ScAlP2 (scandium aluminum phosphide) (space group P3m1) was studied in DFT (PBEsol), where its electron effective mass m* equals 0.74 m₀.

intermetallic MgIn3 (space group I4/mmm) was studied in PBE+D3(BJ), where its cell volume per atom equals 24 Å³ per atom.